[r2SCAN+rVV10] OH-terminated amorphous SiO2 (4.1 OH nm⁻²), band of the antisymmetric C-H stretch of CH3 bonded to N (the higher in wavenumber of 2 such; 2 modes per cell) at the reacting site before the step O-H* + (O)2Hf(C5H5)(NMe2)* → (O)3Hf(C5H5)* + HNMe2 (earlier: HfCp(NMe2)3 binds at O-H and loses NMe2 as HNMe2, then the grafted group loses NMe2 as HNMe2 to another O-H), simulation cell of 1.5 nm² (remark: not checked against measurements; one small patch, and a learned potential made the glass): IR intensity per cell with the field normal to the surface = 1.0 km/mol